## CoNbSi (P-62m, #189)
PBEsol results
average volume per atom: 13 Å³/atom

## In<sub>4</sub>NPAs<sub>2</sub> (Pm, #6), +1.2% [010] uniaxial strain
PET-OMAD-S (machine-learned potential) results
average volume per atom: 24 Å³/atom

## Mn<sub>3</sub>HgTe<sub>4</sub> (P-3m1, #164)
PET-OMat-S (machine-learned potential) results
average volume per atom: 27 Å³/atom

## Pt3PdSi4 (Pm), +1.2% biaxial strain in the (100) plane
PBEsol results
average volume per atom: 15 Å³/atom

## Ge3C (P3m1)
vdW-DF-C09 results
average volume per atom: 18 Å³/atom

## TaMo3S8 (Imm2), -0.5% uniaxial strain along [010]
PBE+D3(BJ) results
average volume per atom: 17 Å³/atom

## TiTaWVC2 (Pm), +0.75% uniaxial strain along [100]
PBE results
average volume per atom: 13 Å³/atom

## MoZrN<sub>2</sub> (P-6m2, #187), biaxially strained by -1% in the (0001) plane
PET-OMAD-S (machine-learned potential) results
average volume per atom: 11 Å³/atom